formula  case  functional  quadrupole coupling eQVzz/h of ¹¹B [MHz]  net spin on the atom (in its Voronoi cell) [electrons]
cubic BN  complex formed by a S substitutional on N and a C substitutional on B, charge +1, spin 1/2, about C3v symmetry, nucleus: B with 3 N at 1.53 to 1.54 Å and 1 S at 1.77 Å, 3.08 Å from the atom with the most spin, mean of 3 alike  r²SCAN on HSE06 geometries  0.64  0.004